Simulation summary

- Ag3Mg2F7 (space group I4/mmm), at 16 GPa: PBEsol volume 11.0 Å³/atom
- HfSTe (space group R3̄m, no. 166), at p = 6 GPa: r2SCAN+rVV10 density of states within about 0.2 eV of the Fermi level 0.216 states/eV per atom
- C₄₆H₂₆Br₆N₈O₁₂ (space group P1̄, no. 2), at p = 3 GPa: vdW-DF2 theoretical band gap 1.17 eV
- InAs7O12 (space group P1): PBEsol+D3 (remark: doubtful) mean electron effective mass 1.54 m_e
- CoNiCl6 (space group P-31m): PBEsol+SOC net magnetic moment 0.13 μB/atom
- SbGa₃P₂As₂ (space group Cm, no. 8): r2SCAN formation energy -0.18 eV/atom
- Lu₂Cr₂C₃ (space group C2/m, no. 12), biaxially strained by +1.6% in the (100) plane: r2SCAN lattice constant a 10.30 Å, lattice constant b 3.322 Å, lattice constant c 5.523 Å, density 9.014 g/cm³, mean distance to the nearest neighbour 2.053 Å, shortest distance from Lu to its first shell of neighbours 2.390 Å
- Ba3V2O7 (space group I4/mmm), spins alternating (110) planes: PBEsol density of states within about 0.4 eV of the Fermi level 0.339 states/eV per atom, largest spin moment on one atom 0.005 μB
- TaMo₃Se₆Te₂ (space group Cm, no. 8), under uniaxial strain of +2% in the [100] direction, other dimensions fixed: rev-vdW-DF2 density of states within about 0.4 eV of the Fermi level 0.391 states/eV per atom
- IrCo₈ (space group I4/mmm, no. 139): PET-OMat-S (machine-learned potential) lowest optical phonon at the zone centre (negative if imaginary) 125.5 cm⁻¹
- monoclinic Cu₂SiS₃: r2SCAN volume 17.4 Å³/atom
- Fe2Pt3Pd7 (space group C2/m), on the lattice of Fe2Pt3Ni7: EAM (force field) bulk modulus 489 GPa